{"formula": "Zr4CN3", "sg": "Cmmm", "xc": "r²SCAN", "bulk resistivity at room temperature [uOhm cm]": 15.1}